Formula	Space group	System	Functional	Remark	Result	experiment
Zr$_2$Cr$_2$AlC$_3$	P6$_3$/mmc, no. 194	in the Ti$_2$Cr$_2$AlC$_3$ lattice	GGA-PBEsol	-	average nearest-neighbor distance 2.102 angstrom; average distance from the Zr site to its 6 nearest neighbors 2.214 angstrom	-
WCoRu$_3$	Cm, no. 8	-	r2SCAN meta-GGA	-	minimum first-shell distance around W 2.592 angstrom; longest W–neighbour distance in the first coordination sphere 2.724 angstrom	-
WCrO6	P4/nmm	at 5 GPa	r2SCAN meta-GGA	-	cell length a 5.088 angstrom; lattice parameter c 8.032 angstrom; density 5.301 g/cm^3; average nearest-neighbor distance 1.749 angstrom; minimum first-shell distance around O 1.607 angstrom; longest O–neighbour distance in the first coordination sphere 1.852 angstrom	-
Bi$_2$TaVO$_8$	P2/c, no. 13	-	LC-ωPBE	-	computed VBM–CBM gap 8.85 eV	-
Ru2Co5	R-3m	-	r²SCAN+rVV10	doubtful: it includes the strain energy of another functional's geometry	heat of formation 0.13 eV atom⁻¹	-
MnFe$_2$Al	F-43m, no. 216	-	GGA-PBEsol	not the ground state	heat of formation -0.11 eV atom⁻¹	-
CoPt$_2$Pd$_5$	I4/mmm, no. 139	AFM, alternating (001) planes	PBEsol+SOC	-	mean density of states in a window of roughly ±0.4 eV centred on E$_F$ 1.454 states/eV per atom; maximum local spin moment 2.150 μB; maximum on-site orbital magnetic moment (absolute value) 0.152 μB	-
Hf$_4$SnS$_3$Se$_7$	P3m1, no. 156	uniaxial strain ∥ [1-100]: -1.6%	r²SCAN+D3(BJ)	-	V/N 24.2 A^3/atom	-
Sb$_3$AsS$_3$	R-3m, no. 166	(0001)-plane biaxial strain: -1.5%	r²SCAN+D3(BJ)	-	V/N 24.8 A^3/atom	-
9R-barium metasilicate	-	-	r2SCAN meta-GGA	-	polycrystalline shear modulus in the Voigt-Reuss-Hill approximation 95.35 GPa; Young's modulus (Voigt–Reuss–Hill average) 235.8 GPa; C11 275.6 GPa; C12 100.3 GPa; C13 43.78 GPa	-
CaPdP	P6$_3$/mmc, no. 194	(10-10) biaxial strain, ε$_∥$ = +2%, ε$_⊥$ = 0	DFT-LDA	-	mean density of states in a window of roughly ±0.2 eV centred on E$_F$ 0.626 states/eV per atom	-
LaScNb$_2$Si$_2$	Ima2, no. 46	in the LuScNb$_2$Si$_2$ lattice	HSEsol	-	mean density of states in a window of roughly ±0.4 eV centred on E$_F$ 0.544 states/eV per atom	-
Hf$_5$ZrAlAs$_2$	Amm2, no. 38	-	GGA-PBEsol	-	V/N 19.2 A^3/atom	-
Ti2Ru2In	P4/mbm	on the lattice of Ti2Ni2In	r2SCAN meta-GGA	-	reflectivity R(λ = 589 nm) 63.22 %; extinction coefficient at 589 nm 4.140; index of refraction n for 193 nm light 1.072	-
BaMn$_2$PBi	I4mm, no. 107	-	MACE-MPA-0 (machine-learned potential)	not the ground state	lowest ω$_{opt}$(Γ) (< 0 if imaginary) 85.94 1/cm	-
SrSnS$_2$	R-3m, no. 166	-	AM05	-	electron effective mass m* 0.27 mₑ	-
Pd$_3$C	P6$_3$22, no. 182	-	r2SCAN meta-GGA	-	heat of formation 0.15 eV atom⁻¹	-
In$_2$B$_3$N$_5$	I-4m2, no. 119	-	GGA-PBEsol	without LO-TO splitting	highest-frequency Γ mode without LO–TO splitting 1021 1/cm	-
21R-SiC	R3m	+6.75% shear strain between [1-100] and [0001]	GGA-PBEsol	-	computed VBM–CBM gap 1.37 eV	unstrained SiC (21R, R3m): band gap = 2.85 eV (indirect, exciton energy gap, free-exciton binding energy not added, low temperature, optical absorption and luminescence)
Kr	Fm-3m	at 4 GPa	HSE06+D3	-	computed VBM–CBM gap 9.02 eV	Kr (solid, Fm-3m) at ambient pressure: band gap = 11.7 eV (20 K, optical absorption)
CdAl$_2$B$_6$	P6/mmm, no. 191	-	HSE06 hybrid DFT	-	lowest ω$_{opt}$(Γ) (< 0 if imaginary) 172.6 1/cm	-
ReMoPAs3	Cm	-	r2SCAN meta-GGA	-	V/N 16.2 A^3/atom	-
W2ReSSe5	Cm	-1.5% biaxial strain in the (001) plane	mBEEF	-	computed VBM–CBM gap 0.00 eV	-
Mn3CoFe6Ni6	I4mm	-	GGA-PBEsol	-	cell length a 4.873 angstrom; lattice parameter c 14.74 angstrom; density 8.644 g/cm^3; average nearest-neighbor distance 2.435 angstrom; minimum first-shell distance around Mn 2.437 angstrom; longest Mn–neighbour distance in the first coordination sphere 2.603 angstrom	-